First-principles data

crystal & symmetry & system & theory & remark & smallest-magnitude principal value of the ¹⁷O hyperfine tensor [MHz] & ¹⁷O A-tensor eigenvalue of intermediate magnitude [MHz] & ¹⁷O principal hyperfine coupling constant (largest in magnitude) [MHz] & core correction A1c to the ¹⁷O Fermi-contact hyperfine coupling [MHz] \\
\hline
anatase TiO2 & - & vanadium dopant on a Ti site, charge -1, spin 1, about C2v symmetry, nucleus: O with 2 Ti at 1.88 to 1.95 Å and 1 V at 1.97 Å, 1.97 Å from the atom with the most spin, mean of 2 alike & DFT-HSE06 & - & 3.47 & 5.13 & 5.78 & -0.89 \\
β-Ga2O3 & C2/m & Al on Ga's site next to Mg on Ga's site, charge 0, spin 1/2, on the Ga site with 6 O at a mean 2.00 Å and the Ga site with 6 O at a mean 2.00 Å, about C1 symmetry, nucleus: O with 3 Ga at 1.84 to 1.96 Å, 3.05 Å from the atom with the most spin & DFT-HSE06 & - & 0.24 & 0.35 & -11.2 & 3.00 \\
baddeleyite (ZrO2) & - & point defect Bi_Zr, charge 0, spin 1/2, about C1 symmetry, nucleus: O with 3 Zr at 2.16 to 2.24 Å and 1 Bi at 2.27 Å, 2.27 Å from the atom with the most spin & DFT-HSE06 & this charge is never the stable one & -35.3 & -35.5 & -104 & 19.1 \\
rutile SnO2 & - & point defect Os_Sn, charge +1, spin 3/2, about D2h symmetry, nucleus: O with 3 Sn at 2.05 to 2.08 Å, 3.79 Å from the atom with the most spin, mean of 4 alike & DFT-HSE06 & - & -2.24 & -2.65 & -3.98 & 0.50 \\
monoclinic HfO2 & - & point defect Sc_Hf, charge +1, spin 1, about C1 symmetry, nucleus: O with 2 Hf at 2.16 to 2.27 Å and 1 Sc at 2.19 Å, 2.72 Å from the atom with the most spin & DFT-HSE06 & a lower, rearranged state exists & 27.4 & 35.5 & -141 & 52.1 \\
MgO & - & F_O-Ga_Mg, charge +1, spin 1/2, about C4v symmetry, nucleus: O with 1 Ga at 1.94 Å and 5 Mg at 2.15 Å, 1.94 Å from the atom with the most spin & DFT-HSE06 & this charge is never the stable one & -25.6 & -25.6 & -36.9 & 2.15 \\
alpha-quartz GeO2 & - & Al_Ge-N_O, charge +1, spin 1/2, about C1 symmetry, nucleus: O with 1 N at 1.33 Å and 1 Ge at 1.88 Å, part of the defect, 1.33 Å from the atom with the most spin & DFT-HSE06 & - & 14.9 & 19.4 & -138 & 42.3 \\
cubic Y2O3 & - & V_O-V_Y, charge -2, spin 1/2, on the Y site with 6 O at a mean 2.28 Å, about C1 symmetry, nucleus: O with 4 Y at 2.23 to 2.38 Å, 2.25 Å from the atom with the most spin & DFT-HSE06 & - & -7.57 & -7.63 & -11.8 & 0.95 \\
HfSiO4 & I4_1/amd & F_O-Ti_Hf, charge 0, spin 1/2, about Cs symmetry, nucleus: O with 1 Si at 1.63 Å, 1 Ti at 2.11 Å and 1 Hf at 2.25 Å, 2.11 Å from the atom with the most spin, mean of 2 alike & DFT-HSE06 & - & 3.52 & 4.53 & 5.14 & -0.59 \\
ordered Hf0.5Zr0.5O2 & Pc & point defect Ag_Hf, polar orthorhombic phase, Hf and Zr in alternate (001) planes, charge -2, spin 1/2, about C1 symmetry, nucleus: O with 1 Hf at 2.12 Å, 2 Zr at 2.14 to 2.21 Å and 1 Ag at 2.28 Å, 2.28 Å from the atom with the most spin & DFT-HSE06 & - & -22.9 & -23.0 & -70.6 & 13.1 \\
alpha-Al2O3 & R-3c & Ga on Al's site next to Mg on Al's site, charge +2, spin 3/2, about C1 symmetry, nucleus: O with 4 Al at 1.87 to 2.02 Å, 4.47 Å from the atom with the most spin & DFT-HSE06 & - & 0.97 & 1.07 & -21.3 & 6.15 \\
B4 ZnO & - & Tc replacing Zn, charge +2, spin 1/2, about Cs symmetry, nucleus: O with 1 Tc at 1.90 Å and 3 Zn at 2.05 to 2.10 Å, 1.9 Å from the atom with the most spin, mean of 2 alike & DFT-HSE06 & the ground state is unsure & 3.53 & 6.51 & -8.13 & 0.09 \\